PBEsol+DMFT gives neutral Li at an interstitial site in CoNiCr4S8 (space group No. 119) (28-site supercell) a max. long-lived d moment (PM state) of 2.821 μB and a max. d-shell μ_inst of 3.126 μB. DFT (r2SCAN) gives a neutral Ga-on-Cu antisite in Ir4CuGa3 (space group I4/mmm) (32-atom cell, from the pure elements) a formation energy of -1.09 eV. MACE-MPA-0+D3(BJ) (machine-learned potential) predicts that a neutral B-on-P antisite in B5N3P2 (space group No. 44) (70-atom host supercell, chemical potentials taken from the elemental phases) has a formation energy of 0.45 eV. DFT (r2SCAN) gives a (1 1 0)-oriented Ta4Mn surface (space group No. 87) (5.1-Å-thick slab) a surface energy σ of 2.98 J/m².